{"compound": "PbGeSeS3", "space_group": "P1", "method": "HSE06@PBE", "calculated band gap [eV]": 1.46}
{"compound": "Si5GeP8", "space_group": "Pm", "system": "+3% biaxial strain in the (010) plane", "method": "r²SCAN", "calculated band gap [eV]": 0.00}
{"compound": "palladium iridium silicide (PdIrSi)", "space_group": "P-62m", "method": "PBE", "calculated band gap [eV]": 0.00}
{"compound": "Al4TeSe2S", "space_group": "P3m1", "system": "+2.25% shear strain between [1-100] and [11-20]", "method": "GW (G₀W₀@PBE)", "calculated band gap [eV]": 1.25}
{"compound": "wurtzite GaAs", "observed": "GaAs (F-43m): band gap = 1.42 eV (298 K, direct)", "method": "PBEsol+D3(BJ)", "calculated band gap [eV]": 0.60}
{"compound": "TiReSe4", "space_group": "P-6m2", "system": "on the lattice of WReSe4", "method": "PBE+D3(BJ)", "calculated band gap [eV]": 0.00}
{"compound": "ordered SnS1.25Se0.75", "system": "nanosheet, +1% uniaxial strain in its plane, at right angles to a shortest lattice vector", "method": "SCAN", "calculated band gap [eV]": 1.31}
{"compound": "cesium tantalum niobium oxide (Cs2TaNbO6)", "space_group": "Pmm2", "method": "HSE06@PBE", "calculated band gap [eV]": 3.87}
{"compound": "Bi4PO4Cl", "space_group": "C2/m", "method": "GLLB-SC", "calculated band gap [eV]": 1.37}
{"compound": "GeSi5", "space_group": "P3m1", "system": "+1% uniaxial strain along [0001]", "method": "HSE06@PBE", "calculated band gap [eV]": 1.09}
{"compound": "LaTeCl", "space_group": "P63mc", "method": "PBE0@PBE", "calculated band gap [eV]": 4.09}
{"compound": "ordered GaSe0.5S0.5", "space_group": "P-6m2", "system": "-2.4% biaxial strain in the (0001) plane", "method": "LDA", "calculated band gap [eV]": 1.36}
{"compound": "Lu2Ge2O5", "space_group": "P-3m1", "method": "PBE0@PBE", "calculated band gap [eV]": 2.24}
{"compound": "Ga5As2Sb3", "space_group": "R3m", "system": "+2% biaxial strain in the (0001) plane, other dimensions held", "method": "LDA", "calculated band gap [eV]": 0.00}
{"compound": "CdSiMoO6", "space_group": "P312", "system": "+3.6% uniaxial strain along [1-100]", "method": "PBE", "calculated band gap [eV]": 1.68}
{"compound": "SrFeCO2", "space_group": "P4/mmm", "system": "-1.5% uniaxial strain along [001]", "method": "PBEsol", "calculated band gap [eV]": 0.00}
{"compound": "SnSi2O6", "space_group": "C2", "method": "HSE06@PBE", "calculated band gap [eV]": 5.07}
{"compound": "lithium silver gold bromide (LiAgAu2Br8)", "space_group": "P-1", "method": "HSE06@PBE", "calculated band gap [eV]": 1.47}
{"compound": "Cs-Au compound CsAu", "space_group": "Pm-3m", "system": "-1.5% uniaxial strain along [111]", "observed": "unstrained CsAu (CsCl type, Pm-3m): optical gap = 2.6 eV (298 K)", "method": "optB88-vdW", "calculated band gap [eV]": 0.96}
{"compound": "barium calcium zirconium oxide (BaCaZr2O6)", "space_group": "P4/mmm", "system": "on the lattice of SrCaZr2O6", "method": "r²SCANh", "calculated band gap [eV]": 4.66}
{"compound": "SiO2", "space_group": "Fddd", "system": "+1% uniaxial strain along [100]", "observed": "unstrained SiO2 (phase not stated): band gap = 9.0 eV (indirect)", "method": "PBE0", "calculated band gap [eV]": 8.24}
{"compound": "TlInSSe", "space_group": "P4/mmm", "system": "+3.6% biaxial strain in the (100) plane", "method": "PW91", "calculated band gap [eV]": 0.00}
{"compound": "ordered Sn0.5Si0.5C", "space_group": "P63mc", "method": "GW (G₀W₀@PBE)", "calculated band gap [eV]": 1.71}
{"compound": "sodium lithium chromium fluoride (NaLiCr2F8)", "space_group": "Immm", "system": "+2.4% biaxial strain in the (100) plane", "method": "r²SCAN+rVV10", "calculated band gap [eV]": 2.79}